DFT results

formula, space group, case, theory, remark, result
Ti5Te4, I4/m, "neutral Te_Ti defect (12-fold site), calculated in a cell of 27 atoms", LDA, -, density of states N(E) averaged over approximately EF ± 0.4 eV 0.898 states/eV per atom
ordered Si0.375Ge0.625, P1, -, GFN1-xTB (tight binding), -, "density of states N(E) averaged over approximately EF ± 0.4 eV 0.166 states/eV per atom; mixing enthalpy (reference states: Si and Ge, both in space group Ia-3) -59.55 meV atom⁻¹"
Si3CGe2, Cm, "B_C defect (site 2 of 2), x_B = 25%", PBE, -, density of states N(E) averaged over approximately EF ± 0.4 eV 0.115 states/eV per atom
Zr2CSi, Pmc21, "neutral Si_i defect, calculated in a cell of 32 atoms", r2SCAN, -, density of states N(E) averaged over approximately EF ± 0.4 eV 0.349 states/eV per atom
body-centered cubic gold, -, -, r2SCAN, -, density of states N(E) averaged over approximately EF ± 0.4 eV 0.273 states/eV per atom
Ni2In3, P-3m1, "neutral B_i defect, calculated in a cell of 30 atoms", r2SCAN, -, density of states N(E) averaged over approximately EF ± 0.4 eV 0.286 states/eV per atom
La3Al, Pm-3m, -, PBEsol, -, density of states N(E) averaged over approximately EF ± 0.4 eV 1.131 states/eV per atom
ZrTi3Si4, Pm, "Al substituting for Si (site 1 of 4), 6.25% Al", PBEsol, -, density of states N(E) averaged over approximately EF ± 0.4 eV 0.405 states/eV per atom
Hf8C3N5, P-1, "neutral V_Hf defect (site 2 of 4), calculated in a cell of 32 atoms", PBEsol, -, density of states N(E) averaged over approximately EF ± 0.4 eV 0.278 states/eV per atom
NiAs-type nickel bismuthide, P63/mmc, "(11-20)-oriented surface, film thickness 10.3 Å", r2SCAN, -, density of states N(E) averaged over approximately EF ± 0.4 eV 0.596 states/eV per atom
ThCr4Al8, I4/mmm, -, LAK, -, density of states N(E) averaged over approximately EF ± 0.4 eV 0.516 states/eV per atom; spin polarization ratio near the Fermi energy -13.49 %; largest local magnetic moment (spin contribution) 1.280 μ_B
ordered Hf0.4Ti0.6N, I4/mmm, "neutral V_N defect (next to 1 Hf and 5 Ti), calculated in a cell of 50 atoms", r2SCAN, -, density of states N(E) averaged over approximately EF ± 0.4 eV 0.376 states/eV per atom
Nb2W2Se5Te3, P3m1, "neutral V_Te defect (site 3 of 3), calculated in a cell of 36 atoms", LDA, -, density of states N(E) averaged over approximately EF ± 0.4 eV 0.458 states/eV per atom
HfZrTiN3, P3m1, -, WC, -, density of states N(E) averaged over approximately EF ± 0.4 eV 0.338 states/eV per atom
diplatinum silicide, I4/mmm, -, PBEsol, -, density of states N(E) averaged over approximately EF ± 0.4 eV 0.264 states/eV per atom
SiC, I4/mmm, "neutral Si-on-C antisite, under +2% of biaxial strain in the (001) plane, 32-atom cell", vdW-DF-cx, -, density of states N(E) averaged over approximately EF ± 0.4 eV 0.150 states/eV per atom
BeCo, Pm-3m, "As substituting for Be, 1 in 16", r2SCAN, -, density of states N(E) averaged over approximately EF ± 0.4 eV 0.785 states/eV per atom; spin polarization ratio near the Fermi energy -28.80 %; largest local magnetic moment (spin contribution) 0.545 μ_B
Hf3Zr3Pd2Si8, Pm, "Al substituting for Si (site 3 of 8), 6.25% Al", r²SCAN+D3(BJ)-ATM, -, density of states N(E) averaged over approximately EF ± 0.4 eV 0.359 states/eV per atom
NiPt15, Im-3m, -, LDA (VWN), -, density of states N(E) averaged over approximately EF ± 0.4 eV 1.631 states/eV per atom
NbWTe4, P-6m2, "I_Te defect (next to 3 Nb), 1-in-16 replacement", rev-vdW-DF2, -, density of states N(E) averaged over approximately EF ± 0.4 eV 0.339 states/eV per atom
TaNb3PN3, Pm, "neutral H interstitial, 32-atom cell", r²SCAN+D3(BJ), "doubtful: the average over energy may be far from the value at the Fermi level itself, and can even change the other way", density of states N(E) averaged over approximately EF ± 0.4 eV 0.123 states/eV per atom
Ba2ZrNbO6, Fm-3m, "Sb_Nb defect, 1-in-4 replacement", r2SCAN, -, density of states N(E) averaged over approximately EF ± 0.4 eV 0.142 states/eV per atom
InGaPSb, P3m1, under +2% of biaxial strain in the (0001) plane (on the ordered crystal's own axes), PBE, -, density of states N(E) averaged over approximately EF ± 0.4 eV 0.163 states/eV per atom
PtPdGeSi, Pm, "neutral V_Si defect (next to 2 Pd and 4 Pt), calculated in a cell of 32 atoms", LDA, -, density of states N(E) averaged over approximately EF ± 0.4 eV 0.257 states/eV per atom
Pd3Pb, Pm-3m, -, LDA, doubtful, density of states N(E) averaged over approximately EF ± 0.4 eV 0.247 states/eV per atom
GeSb2Te4, R-3m, "Al substituting for Ge, 1 in 4", TPSS, -, density of states N(E) averaged over approximately EF ± 0.4 eV 0.448 states/eV per atom
Ag2CuNiAu4Sn4, C2/m, -, PBE, -, density of states N(E) averaged over approximately EF ± 0.4 eV 0.412 states/eV per atom; mixing energy relative to AgCuAu2Sn2 and AgNiAu2Sn2 in the Cmcm structure 0.824 meV atom⁻¹
Ti5Ge3, P63/mcm, "neutral H_i defect, calculated in a cell of 32 atoms", PBE, -, density of states N(E) averaged over approximately EF ± 0.4 eV 0.805 states/eV per atom
Ti3Co2NiSi3, Amm2, -, WC, -, density of states N(E) averaged over approximately EF ± 0.4 eV 0.759 states/eV per atom
CsCd4As3, R-3m, -, r²SCAN+SOC, -, density of states N(E) averaged over approximately EF ± 0.4 eV 0.064 states/eV per atom
Ta2WMoAl12, Pmmm, -, PBE, doubtful, density of states N(E) averaged over approximately EF ± 0.4 eV 0.372 states/eV per atom
ordered Hf0.5Zr0.5, P-6m2, "Sc_Zr defect, 1-in-18 replacement", PBE, "doubtful: the average over energy may be far from the value at the Fermi level itself, and can even change the other way", density of states N(E) averaged over approximately EF ± 0.4 eV 0.990 states/eV per atom